Simulation summary

hexagonal gallium nitride, N(i)-As(N)
functional: hybrid DFT (HSE06)
μ_spin(q = +1): 0 μ_B
μ_spin(q = 0): 1 μ_B

trigonal barium metatantalate (BaTa2O6) (P-31m, trigonal), point defect H(i), optimal growth conditions for forming the defect
functional: r2SCAN with HSE06 band edges
formation energy (charge +1, Fermi level at VBM): -2.35 eV
formation energy (charge -1, Fermi level at VBM): 5.78 eV